DFT results

2H-GeC by DFT-PBEsol → energy relative to the R3m structure 2.06 meV/atom
In₅GaAs₂Sb₄ [Pm, #6] by DFT-PBEsol → volume 25.1 Å³/atom